{"compound": "B occupying Si sites at the (211) twin boundary of C11b MoSi2", "system": "substituting for Si 2.0 Å from the boundary plane, one solute atom per 0.85 nm²", "method": "r2SCAN meta-GGA", "remark": "not checked against measurements", "bulk-to-segregation-site energy difference for the solute, substitutional in bulk MoSi2 as reference (negative = exothermic segregation) [eV]": -0.33}